DFT results

| Crystal | Functional | Remark | Result |
|---|---|---|---|
| Ni(001) on Y2SiO5(−111) (X2 oxyorthosilicate structure) | r2SCAN+rVV10 | this method failed a lab check: a work of adhesion's change between two substrates | interface separation energy 1.43 J/m2; work of adhesion Wad (at most 2γ_metal) 1.43 J/m2; angle of contact 121 degrees |
| 4H-CdBr2(0001) [4H polytype]/cubic ZrO2(111) stack | r2SCAN+rVV10 | - | work of separation per unit area 0.238 J/m2; minimum distance across the interface d_min 3.20 Å; interface dipole potential -0.120 eV |
| trigonal HfS2(0001)/rhombohedral Bi2Te2S(0001) stack | r2SCAN+rVV10 | - | work of separation per unit area 0.235 J/m2; minimum distance across the interface d_min 3.58 Å; interface dipole potential 0.113 eV |
| P-31m Ta2N(10-10) on 4H SiC(11-20) | r2SCAN+rVV10 | this method failed a lab check: work of separation | work of separation per unit area 3.87 J/m2 |
| tetragonal ZrO2(001)/α-Cr2O3(0001) stack | r2SCAN+rVV10 | - | work of separation per unit area 0.722 J/m2; minimum distance across the interface d_min 1.96 Å; interface dipole potential 0.723 eV |
| hexagonal Ti(10-10)/cubic BaS(100) stack | r2SCAN+rVV10 | this method failed a lab check: work of separation | work of separation per unit area 1.62 J/m2 |
| cubic TiC(100)/hexagonal Ti2AlC(0001) stack | r2SCAN+rVV10 | - | work of separation per unit area 4.04 J/m2; minimum distance across the interface d_min 2.19 Å; work function difference (TiC minus Ti2AlC) -0.222 eV |
| fcc Au(111)/trigonal Si3N4(10-10) stack | r2SCAN+rVV10 | this method failed a lab check: work of separation | work of separation per unit area 1.41 J/m2 |
| rock-salt NiO(100)/rock-salt MgO(100) stack | r2SCAN+rVV10 | - | work of separation per unit area 2.73 J/m2; minimum distance across the interface d_min 2.07 Å; interface dipole potential 0.982 eV |
| tetragonal CoPt(101)/tetragonal MnIr(101) stack | r2SCAN+rVV10 | - | work of separation per unit area 4.64 J/m2; minimum distance across the interface d_min 2.62 Å; work function difference (CoPt minus MnIr) 0.113 eV |
| C2/c Nb2O5(001) on Pnma SnSe(100) | r2SCAN+rVV10 | - | work of separation per unit area 0.293 J/m2; minimum distance across the interface d_min 2.32 Å; interface dipole potential 0.494 eV |
| antifluorite K2S(111)/rhombohedral LaAlO3(0001) stack | r2SCAN+rVV10 | - | work of separation per unit area 0.827 J/m2; minimum distance across the interface d_min 2.70 Å; interface dipole potential -0.564 eV |
| Fm-3m BaSe(100) on I41/amd ScVO4(110) | r2SCAN+rVV10 | - | work of separation per unit area 0.392 J/m2; minimum distance across the interface d_min 2.75 Å; interface dipole potential -0.592 eV |
| P-3m1 SnSe2(0001) on P63/mmc WSe2(0001) | r2SCAN+rVV10 | - | work of separation per unit area 0.276 J/m2; minimum distance across the interface d_min 3.63 Å; interface dipole potential 0.297 eV |
| fcc Cu(100)/CsCl-type LiTl(100) stack | r2SCAN+rVV10 | - | work of separation per unit area 2.01 J/m2; minimum distance across the interface d_min 2.61 Å; work function difference (Cu minus LiTl) 0.683 eV |
| Fm-3m Ar(110) on C2/c Al2Ge2O7(11-1) | r2SCAN+rVV10 | - | work of separation per unit area 0.102 J/m2; minimum distance across the interface d_min 3.25 Å; interface dipole potential -0.149 eV |
| Al(111) on an AlF3(01−12) (rhombohedral trifluoride type) substrate | r2SCAN+rVV10 | this method failed a lab check: a work of adhesion's change between two substrates | interface separation energy 0.500 J/m2; work of adhesion Wad (at most 2γ_metal) 0.498 J/m2; angle of contact 121 degrees |
| cubic ZrRh3(100)/orthorhombic SrHfO3(010) stack | r2SCAN+rVV10 | this method failed a lab check: work of separation | work of separation per unit area 2.44 J/m2 |
| Pmc21 AlGaN2(110) [wurtzite (10-10)] on Pnma SnSe(100) | r2SCAN+rVV10 | - | work of separation per unit area 1.00 J/m2; minimum distance across the interface d_min 2.22 Å; interface dipole potential 0.0976 eV |
| orthorhombic ZnGeN2(010)/cubic HfO2(110) stack | r2SCAN+rVV10 | - | work of separation per unit area 1.78 J/m2; minimum distance across the interface d_min 1.73 Å; interface dipole potential 1.92 eV |
| Fm-3m KBr(100) on F-43m CdTe(100) | r2SCAN+rVV10 | - | work of separation per unit area 0.313 J/m2; minimum distance across the interface d_min 2.99 Å; interface dipole potential -1.19 eV |
| Fm-3m KCl(100) on I4/mmm Ca4P2O(001), fit 2 | r2SCAN+rVV10 | - | work of separation per unit area 0.564 J/m2; minimum distance across the interface d_min 2.77 Å; interface dipole potential -0.991 eV |
| hexagonal Mg(10-11)/tetragonal V3B2(110) stack, fit 3 | r2SCAN+rVV10 | - | work of separation per unit area 2.74 J/m2; minimum distance across the interface d_min 2.36 Å; work function difference (Mg minus V3B2) -1.53 eV |
| rhombohedral BaSnF6(01-12)/cubic ZrO2(110) stack | r2SCAN+rVV10 | - | work of separation per unit area 1.56 J/m2; minimum distance across the interface d_min 1.95 Å; interface dipole potential 0.891 eV |